First-principles data

[LAK on r²SCAN geometries] amorphous In-Ga-Zn oxide (In:Ga:Zn = 3:1:2), O atom (bonded to 3 In and 1 Zn; 3.60 Å from the defect) at interstitial H (charge +1; as a hydroxyl; nearest metals Zn at 2.3 Å, Zn at 2.5 Å, Zn at 2.8 Å, Ga at 3.1 Å and Zn at 3.1 Å) (remark: such values missed their lab check; a learned potential made the glass): ¹⁷O C_Q = -3.11 MHz
[DFT-r2SCAN] In-Ga-O in the amorphous phase (In:Ga at. ratio 1:1), O atom (bonded to 2 In and 2 Ga; 3.42 Å from the defect) at an O vacancy (charge +2; the missing O was bonded to 3 In and 1 Ga; nearest metals In at 2.0 Å, In at 2.1 Å, Ga at 2.3 Å, In at 2.5 Å and Ga at 3.3 Å) (remark: such values missed their lab check; a learned potential made the glass): ¹⁷O C_Q = -2.63 MHz, η (EFG) = 0.61
[DFT-r2SCAN] a-In–Ga–Zn–O with cation ratio In:Ga:Zn = 2:1:3, O atom (bonded to 1 In and 3 Zn; 1.75 Å from the defect) at an O vacancy (charge +2; the missing O was bonded to 2 In and 2 Zn; nearest metals Zn at 1.8 Å, In at 2.6 Å, Zn at 2.6 Å, In at 2.7 Å and In at 3.4 Å) (remark: such values missed their lab check; a learned potential made the glass; includes a lasting rearrangement of the glass; the sign means little, as η is near 1): ¹⁷O C_Q = -2.76 MHz, η (EFG) = 0.93
[LAK on r²SCAN geometries] Ga-Zn-O in the amorphous phase (Ga:Zn at. ratio 1:2), O atom (bonded to 1 Ga and 2 Zn; 1.92 Å from the defect) at an O vacancy (charge +2; the missing O was bonded to 3 Zn; nearest metals Zn at 1.8 Å, Zn at 1.9 Å, Ga at 3.0 Å, Ga at 3.1 Å and Ga at 3.2 Å) (remark: such values missed their lab check; a learned potential made the glass; includes a lasting rearrangement of the glass): ¹⁷O C_Q = -4.34 MHz
[LAK on r²SCAN geometries] In-Zn-O in the amorphous phase (In:Zn at. ratio 2:1), O atom (bonded to 3 In; 3.55 Å from the defect) at interstitial H (charge -1; as H on metal; nearest metals In at 1.8 Å, In at 1.8 Å, In at 3.2 Å, In at 3.5 Å and In at 3.6 Å) (remark: such values missed their lab check; a learned potential made the glass; usually not the lowest form at this charge; includes a lasting rearrangement of the glass): ¹⁷O C_Q = 5.48 MHz
[HSE06 on r²SCAN geometries] amorphous In-Zn oxide (In:Zn = 5:1), O atom (bonded to 3 In; 1.79 Å from the defect) at interstitial H (charge +1; as a hydroxyl; nearest metals In at 2.6 Å, In at 2.7 Å, In at 2.8 Å, In at 2.9 Å and In at 3.1 Å) (remark: such values missed their lab check; a learned potential made the glass): ¹⁷O C_Q = 3.88 MHz
[LAK on r²SCAN geometries] In-Zn-O in the amorphous phase (In:Zn at. ratio 1:2), O atom (bonded to 1 In and 3 Zn at 1.91 to 2.38 Å), melt-quench model no. 4, without defects (remark: such values missed their lab check; a learned potential made the glass; the sign means little, as η is near 1): ¹⁷O C_Q = 2.38 MHz
[DFT-r2SCAN] In-Zn-O in the amorphous phase (In:Zn at. ratio 1:3), O atom (bonded to 1 In and 3 Zn; 2.69 Å from the defect) at an O vacancy (charge +2; the missing O was bonded to 1 In and 3 Zn; nearest metals Zn at 2.3 Å, Zn at 2.3 Å, Zn at 2.5 Å, In at 2.5 Å and Zn at 3.1 Å) (remark: such values missed their lab check; a learned potential made the glass; includes a lasting rearrangement of the glass): ¹⁷O C_Q = 3.23 MHz, η (EFG) = 0.18